Q: What does TASK on r²SCAN geometries give for Si3Ge (P-4m2) with a substitutional Tl concentration of 7.5×10²⁰/cm³ (2.08% of Si lattice sites) (ordered alloy, neutral dopants (periodic supercell), site neighbored by 2 Si and 2 Ge, pristine r2SCAN lattice, site symmetry mm2, spin-orbit coupling excluded) (remark: not checked against measurements; another form is close in energy, and other methods may prefer it)?
A: The depth of EF below the valence-band edge for rigid undoped-host bands with the same hole count is 0.318 eV and the DOS(EF) of the pristine host under equivalent rigid-band hole doping is 4e+21 per eV per cm³.

Task: estimate the r²SCAN+rVV10 result for the band of the Si-Si stretch of SiH2 bonded to two Si (mixed with the Si-Si stretch of SiH3 bonded to Si; one mode per cell) at the reacting site after the step Si2H6(g) → Si2H5* + H* (at an adatom and the nearest rest atom (bare Si and bare Si)) on clean Si(111)(2×2) with adatoms (1.5 nm² supercell) (remark: the product may have lower forms).
Answer: harmonic frequency 468 cm⁻¹

Task: estimate the rev-vdW-DF2//r²SCAN+rVV10 result for O2 on the pristine TiO2-terminated (001) surface of tetragonal SrTiO3 (non-dissociative adsorption, θ = 0.83 nm⁻²) (remark: not checked against measurements; the real surface's reconstruction is left out).
Answer: E_slab+ads − E_slab − E_ads,free -0.18 eV

Q: What does HSE06 give for Ag on Zr's site in monoclinic ZrO2 (P21/c) (charge -2, spin 1/2, about C1 symmetry, nucleus: O with 3 Zr at 2.15 to 2.23 Å and 1 Ag at 2.21 Å, 2.21 Å from the atom with the most spin)?
A: The ¹⁷O A-tensor eigenvalue of smallest magnitude is -30.3 MHz, the oxygen-17 hyperfine interaction tensor eigenvalue with the middle absolute value is -30.3 MHz, the ¹⁷O principal hyperfine coupling constant (largest in magnitude) is -92.1 MHz and the core-polarization contribution to the ¹⁷O isotropic hyperfine coupling constant is 17.0 MHz.

Task: estimate the transition-state theory with Eckart tunneling on PBE0-D3(BJ)//ωB97X-D3(BJ) result for the gas-phase silylation Cu(dmap)2 + SiHCl3 → Cu(SiCl3)(dmap) + Hdmap (Hdmap: 1-dimethylamino-2-propanol, dmap: 1-dimethylamino-2-propoxide) (remark: not checked against measurements).
Answer: log10 of the high-pressure-limit rate constant (cm³ molecule⁻¹ s⁻¹) at 100 °C -18.0, log10 of the high-pressure-limit rate constant (cm³ molecule⁻¹ s⁻¹) at 200 °C -17.6, log10 of the high-pressure-limit rate constant (cm³ molecule⁻¹ s⁻¹) at 300 °C -17.3 and log10 of the high-pressure-limit rate constant (cm³ molecule⁻¹ s⁻¹) at 400 °C -17.2

Q: What does r²SCAN+rVV10 give for a shorted capacitor of polar (Pca21) Hf0.5Zr0.5O2 (001) between Si-ended CoSi2(001) electrodes (8 cation planes thick, ordered alloy, fluorite-type CoSi2 strained to fit the film, abrupt single-domain model, polarization counted from cubic fluorite, with 1/2 O removed for each outermost cation at its top interface, at the top electrode) (remark: this method missed its lab check; the electrode is strained by up to 5.1%; includes any change in the interface's bonding)?
A: The n-type SBH difference between polarization states (away from minus toward the electrode) is 0.47 eV and the effective screening length λ_eff is 0.039 Å.

Q: What does TASK give for Si on C's site near the interface of SiO2 on 4H-SiC(1-100) (2.1 Å into the 4H-SiC from interface 2, at a site bonded to 4 Si) (remark: one site in one model; includes a wider rearrangement of the stack; its depth differs with its charge; the same calculation in HSE06 missed its lab check)?
A: The effective Hubbard correlation energy U of the defect at charge +2 is 0.74 eV and the effective Hubbard correlation energy U of the defect at charge +1 is -0.19 eV.

Q: What does ωB97M-V//ωB97X-D3(BJ) give for the reactant complex of the gas-phase ligand exchange ZrH3Cl + BH3 → ZrH4 + BH2Cl (singlet) (remark: not checked against measurements)?
A: The enthalpy minus the summed enthalpies of the isolated reactants, all at 298 K is -239.6 kJ mol⁻¹.

Task: estimate the rev-vdW-DF2 result for an ordered monolayer of the carboxylic acid C9H18O2 (R-COOH → RCOO* + ½ H2, R = octyl) on bare CoSi2(111), ending in a Si-Co-Si trilayer (5.47 molecules per nm², 2 per cell) (remark: this kind of calculation missed its lab check; such changes were mostly too negative; includes a rearrangement of the surface).
Answer: Φ_coated − Φ_uncoated -3.06 eV

Q: What does r²SCAN+rVV10 give for a W interstitial in Mg1 Se2 Zn1 (P-4m2) (chemically ordered alloy)?
A: The nearest-neighbour distance dNN of W (neighbour: Se), charge +3 is 2.71 Å, the nearest-neighbour distance dNN of W (neighbour: Zn), charge +2 is 2.58 Å, the nearest-neighbour distance dNN of W (neighbour: Zn), charge +1 is 2.57 Å, the nearest-neighbour distance dNN of W (neighbour: Zn), charge 0 is 2.55 Å and the nearest-neighbour distance dNN of W (neighbour: Se), charge -1 is 2.41 Å.

Q: What does r²SCAN+rVV10 on rev-vdW-DF2 geometries give for an ordered monolayer of the amine C6H7N (R-NH2 → RNH2*, R = phenyl) on bare Cu(110) (4.46 molecules per nm², 2 per cell) (remark: not checked against measurements)?
A: The substrate work function before coating is 4.56 eV.

Q: What does LC-ωPBE give for a near-interface As dangling bond back-bonded to three Ga atoms in HfO2/GaAs(110) (1.2 Å into the GaAs from interface 2, the lower (110) face of GaAs against HfO2, total charge 0, reaction: As• + H2O → As-OH + H) (remark: one path at one site in one model; the released atom ends up bonded, not free; an end point may not be fully relaxed; more than one step, with one saddle converged; no saddle lies above both ends; not checked against measurements)?
A: The saddle-point energy relative to the neutral dangling bond and H2O at infinite separation is 1.90 eV.